Within r2SCAN, Cu2SSe3SiZn [P1, #1] is found to have a volume of 20.3 Å³/atom. Br2FeI2Li [C2, #5] (biaxial ε_∥ = -0.75%, (001) plane) was studied in HSEsol, where its net magnetization equals 0.00 μB per atom.